r2SCAN predicts that BaMnO6Te in P-31c, trigonal has a formation energy from the elements of -2.0 eV atom⁻¹.

r2SCAN predicts that kappa-FeHf9Mo4 has a formation energy from the elements of -0.1 eV atom⁻¹.